| formula | symmetry | method | volume [Å³ per atom] |
|---|---|---|---|
| Hf₂ZrS₄Se₂ | Cm | rVV10 | 24 |